Simulation summary

| Formula | Symmetry | System | Method | Remark | Result |
|---|---|---|---|---|---|
| In3Al2N3P2 | Cm | Pb substituting for In (site 2 of 3), 1 in 9 | r2SCAN+SOC | - | computed largest energy gap near the Fermi level 0.311 eV; computed energy of the lowest unoccupied state relative to the highest occupied state 0.000 eV |
| Sc6ZrS8 | Fm-3m | neutral S interstitial, 30-atom cell, from the pure elements | MS0 | doubtful: it includes the strain energy of another functional's geometry | E_f 2.37 eV |
| CoCu4Al5 | C2/m | - | OFR2 | - | computed bandgap 0.00 eV |
| rhombohedral AgP2BiSe6 | R-3 | 2D sheet, 2 ML | r2SCAN+D3(BJ) | - | hole effective mass (harmonic mean over directions) 1.136 m₀ |